First-principles data

Compound; System; Theory; Remark; IR intensity per cell with the field normal to the surface [km/mol]
α-cristobalite SiO2(101) with 4.9 single silanols per nm²; "band of the Si-O stretch of O bonded to Hf and Si (mixed with the Hf-O stretch of O bonded to Hf and Si; one mode per cell) at the reacting site before the step Hf-O-H* + HfCl4 → Hf-O-HfCl3* + HCl (earlier: HfCl4 binds at O-H and loses Cl as HCl, then H2O replaces the grafted group's Cl with OH, releasing HCl (three times)), 1.6 nm² cell"; r2SCAN+rVV10; not checked against measurements; 490